First-principles data

[r²SCAN+rVV10] amorphous SiO2 surface model (OH coverage = 4.1 nm⁻²), gain peak (mostly the O-H stretch of hydrogen-bonded OH bonded to Si) in the infrared difference spectrum (after less before, reacting groups only, field normal to the surface, 20 cm-1 line width) of the step O-H* + (O)2MoCl3* → (O)3MoCl2* + HCl (earlier: MoCl5 binds at O-H and loses Cl as HCl, then the grafted group loses Cl as HCl to another O-H), 1.5 nm² per periodic cell (remark: such values missed their lab check in r2SCAN+rVV10; one small patch, and a learned potential made the glass; noisy force constants; the product may have lower forms): harmonic wavenumber = 3654 cm-1